Calculated properties

When Nd2Mg3Te5 (P3m1) is calculated with r2SCAN+rVV10, the density is 5.04 g/cm³ and the states at Fermi level is 0.228 per eV per atom.
When HgSc2Se4 (P-3m1) is calculated with r2SCAN+rVV10, the net magnetic moment is 0.00 μB per atom.
When CaFeSbI7 (P-1) is calculated with r2SCAN+rVV10, the volume is 38.7 Å³ per atom.
When KCo2S3 (Cmcm) is calculated with r2SCAN, the net magnetic moment is 0.00 μB per atom.
When Na8Pd9Pb3 (C2/m) is calculated with r2SCAN, the density is 6.69 g/cm³, the energy above competing phases is 83 meV/atom, the cohesive energy is 2.87 eV/atom and the states at Fermi level is 0.41 per eV per atom.
When AgPbF7 (P-1) is calculated with HSE06, the calculated least direct gap is 3.40 eV and the density is 4.73 g/cm³.
We ran r2SCAN+D4 on WMo2Se6 (Cm) and found that its formation energy is -0.71 eV per atom.
When Tm3Ni7B2 (R-3m) is calculated with PBE (remark: 4f moments left out), the net magnetic moment is 0.00 μB per atom.
We ran r2SCAN+rVV10 on europium(II) selenide (EuSe) (Pm-3m) and found that its formation energy is -2.07 eV per atom. When EuSe (Fm-3m) is measured, the formation enthalpy is -392.5 kJ/mol.
When KCr2O4 (C2/m) is calculated with PBE, the net magnetic moment is 0.00 μB per atom.
When Cd3ZnS4 (P-43m) is calculated with r2SCANh, the calculated band gap is 2.35 eV.
When CsBr2 (I4/mmm) is calculated with r2SCAN+rVV10, the density is 3.82 g/cm³, the energy above competing phases is 30 meV/atom and the cohesive energy is 2.64 eV/atom.
When LuHBr2 (Immm) is calculated with r2SCAN+rVV10, the net magnetic moment is 0.00 μB per atom.
When Cs2NiBr6 (Fm-3m) is calculated with PBE, the volume is 36.1 Å³ per atom.
When Na2WTcO6 (P21/c) is calculated with r2SCAN, the density is 6.23 g/cm³, the energy above competing phases is 33 meV/atom, the cohesive energy is 5.45 eV/atom and the states at Fermi level is 0.10 per eV per atom.
When TeBr (C2/m) is calculated with HSE06, the calculated least direct gap is 1.47 eV.